Calculated properties

formula  space group  method  remark  result  observed
tetragonal Ge1 Hf1 O8 Si1 Zr1  I-4m2, No. 119  PBEsol  -  second-order elastic constant C44 93.32 GPa; highest zone-center phonon frequency of the computed cell 962.0 cm⁻¹; HfZrGe2O8–HfZrSi2O8 mixing energy (I-4m2 endmembers as reference) 6.036 meV/atom; isotropic Poisson ratio (VRH) 0.308; longitudinal wave speed cL in a polycrystal 7.474 km s⁻¹; vt (polycrystal) 3.933 km s⁻¹  -
monoclinic Al1 Ga1 N2  Cm, No. 8  PBEsol  without LO-TO splitting  highest optical phonon frequency at Γ 703 cm⁻¹  -
Li5PTe  P4/mmm  PBEsol  -  ΔEf -0.8 eV per atom  -
α-PbO2-type magnesium fluoride  -  r²SCAN  -  lowest zone-center optical phonon frequency (negative if imaginary) 151.3 cm⁻¹; average lattice thermal conductivity at 300 K 15.00 W/(m·K); isotopically pure lattice thermal conductivity κ_pure at 300 K, averaged over x, y and z 15.18 W/(m·K)  MgF2 (P42/mnm): thermal conductivity = 0.151 W/(cm K) (293 K)